Compound	Symmetry	Case	Functional	Remark	Result
Mg<sub>2</sub>Al<sub>2</sub>S<sub>3</sub>Te<sub>2</sub>	P-3m1	at 4.5 GPa	vdW-DF-cx	-	lowest optical phonon at the zone centre (negative if imaginary) 39.82 cm⁻¹
Y<sub>6</sub>BiO<sub>12</sub>	R-3	-2.4% uniaxial strain along [0001]	DFT (PBEsol)	-	lowest optical phonon at the zone centre (negative if imaginary) 125.5 cm⁻¹
kappa-Co<sub>3</sub>AlC	Pm-3m	-	hybrid DFT (HSE06)	doubtful: the cells may be in different spin or electronic states, so their differences needn't come from the stated change	lowest optical phonon at the zone centre (negative if imaginary) 204.0 cm⁻¹
sulfur	P3<sub>2</sub>21	+1.2% shear strain between [1-100] and [11-20]	PET-OMat-S+D3(BJ) (machine-learned potential)	-	lowest optical phonon at the zone centre (negative if imaginary) 45.64 cm⁻¹
La2Al2TeSe3	Pm	on the lattice of La2Ga2TeSe3	DFT (r2SCAN)	-	lowest optical phonon at the zone centre (negative if imaginary) 75.70 cm⁻¹
LaYMn<sub>2</sub>Os<sub>2</sub>P<sub>4</sub>	C222	-	hybrid DFT (HSE06)	-	lowest optical phonon at the zone centre (negative if imaginary) 92.56 cm⁻¹
Al<sub>4</sub>P<sub>2</sub>AsSb	R3m	-	DFT (PBEsol)	-	lowest optical phonon at the zone centre (negative if imaginary) 48.46 cm⁻¹; mean lattice thermal conductivity at 300 K 25.98 W/(m K); lattice thermal conductivity across the c axis at 300 K 32.08 W/(m K); mean lattice thermal conductivity at 300 K with a single isotope of each element 26.22 W/(m K)
Ru<sub>2</sub>Al<sub>3</sub>	I4/mmm	-2% uniaxial strain along [100]	DFT (PBEsol)	-	lowest optical phonon at the zone centre (negative if imaginary) 146.2 cm⁻¹
Rh<sub>2</sub>AgSn	Fm-3m	-	DFT (PBEsol)	-	lowest optical phonon at the zone centre (negative if imaginary) 154.9 cm⁻¹; electron-phonon coupling constant λ 0.106; electrons' mean free path at 300 K 31.34 nm
Zn4Sn3GeN8	P1	at 10 GPa	DFT (PBEsol)	-	lowest optical phonon at the zone centre (negative if imaginary) 95.73 cm⁻¹
Mg2YZn4	I4/mmm	-	DFT (PBEsol)	-	lowest optical phonon at the zone centre (negative if imaginary) 49.44 cm⁻¹
double perovskite Ba<sub>2</sub>GdSbO<sub>6</sub>	-	-	DFT (PBEsol)	-	lowest optical phonon at the zone centre (negative if imaginary) -86.12 cm⁻¹
In<sub>4</sub>Al<sub>2</sub>NSbAs<sub>4</sub>	Pm	-	PET-MAD-S 1.6 (machine-learned potential)	-	lowest optical phonon at the zone centre (negative if imaginary) 32.67 cm⁻¹
Ca2AuO2Br	R-3m	-	DFT (PBEsol)	-	lowest optical phonon at the zone centre (negative if imaginary) 70.66 cm⁻¹; mean electronic relative permittivity 4.402; long-wavelength refractive index (mean over directions) 2.098; birefringence (extraordinary less ordinary index) -0.050
BeZnCd<sub>4</sub>Te<sub>6</sub>	Cm	-	PET-OMAD-S (machine-learned potential)	-	lowest optical phonon at the zone centre (negative if imaginary) 31.94 cm⁻¹
LaRu2In2C	P4/mmm	-	hybrid DFT (HSE06)	-	lowest optical phonon at the zone centre (negative if imaginary) 65.37 cm⁻¹